DFT results

ZnCdHg2S4 in No. 111 by r2SCAN+rVV10 -> total magnetic moment per atom 0.00 μB/atom